DFT results

Compound & Symmetry & Case & Functional & Result \\
\hline
Bi5 S9 Sb1 & - & nanosheet, +1% in-plane biaxial strain & DFT-PBE & EA 5.41 eV \\
WTiO4 & Cmmm & -3% biaxial strain in the (100) plane & DFT-PBE & a-axis length 6.762 angstrom; lattice parameter b 6.718 angstrom; c-axis lattice parameter 2.789 angstrom; density ρ 7.752 g/cm^3; mean nearest-neighbour distance 1.950 angstrom; shortest O nearest-neighbour distance 1.931 angstrom \\